[r2SCAN+U] orthorhombic ThMnO₃(100) (space group Pnma): surface energy γ = 1.0 J/m2
[DFT (r2SCAN)] Zr2Co2In (space group P4/mbm), (111) surface: surface energy γ = 1.9 J/m2
[DFT (r2SCAN)] roaldite (Fe₄N), (111) face: surface energy γ = 2.1 J/m2
[DFT (r2SCAN)] Ti2BC (space group C2/m), (10-1) surface: surface energy γ = 2.6 J/m2
[DFT (r2SCAN)] tetragonal Pd₆MnZr(112) (space group P4/mmm): surface energy γ = 1.7 J/m2
[DFT (r2SCAN)] half-Heusler MnLiAs(211) (remark: may be polar): surface energy γ = 1.1 J/m2
[DFT (r2SCAN)] SrCaVWO6 (space group P-1), (013) surface: surface energy γ = 1.4 J/m2
[DFT-PBEsol] orthorhombic TiU(010) (space group Pmma): surface energy γ = 2.5 J/m2
[DFT (r2SCAN)] monoclinic Cu₂GeS₃(001) (remark: may be polar): surface energy γ = 0.4 J/m2
[DFT-PBEsol] Ti2Mn3Al (space group P63/mmc), (11-21) surface, no spin: surface energy γ = 2.9 J/m2
[r2SCAN+U] hexagonal Rh₂GaFe₃O₉(10-13) (space group P6₃/mcm) (remark: may be polar): surface energy γ = 1.6 J/m2
[DFT (r2SCAN)] orthorhombic Cs₄CNBr₃(131) (space group Aem2): surface energy γ = 0.2 J/m2
[DFT (r2SCAN)] tetragonal PtRh₂Zr(212) (space group P4/mmm): surface energy γ = 2.5 J/m2
[r2SCAN+rVV10] hexagonal Cd₂AgTlTe₃(10-13) (space group P6₃/mmc): surface energy γ = 0.3 J/m2
[DFT (r2SCAN)] trigonal K₅RbSi₆B₁₈(01-13) (space group P3m1) (remark: may be polar): surface energy γ = 1.4 J/m2
[DFT (r2SCAN)] tetragonal ZnLaPO(103) (space group P4/nmm) (remark: may be polar): surface energy γ = 0.9 J/m2
[DFT (r2SCAN)] Fe2CoNi2Pt (space group P4/mmm), (103) surface: surface energy γ = 2.0 J/m2
[DFT (r2SCAN)] tetragonal HfHO(001) (space group P-4m2): surface energy γ = 1.5 J/m2
[DFT (r2SCAN)] monoclinic LaRb₃F₆(001) (space group P2₁/c): surface energy γ = 0.3 J/m2
[DFT (r2SCAN)] B20 GaPt(100): surface energy γ = 1.1 J/m2
[DFT (r2SCAN)] Li2Hf2IrPtAlSn (space group Cc), (11-1) surface (remark: may be polar): surface energy γ = 1.8 J/m2
[DFT (r2SCAN)] Fe2TiAl (space group Fm-3m), (111) surface: surface energy γ = 2.2 J/m2
[r2SCAN+rVV10] orthorhombic PaBiS₄(010) (space group Pmc2₁): surface energy γ = 0.4 J/m2
[r2SCAN+rVV10] orthorhombic Sn₂ZnSb₂(001) (space group Imma): surface energy γ = 0.5 J/m2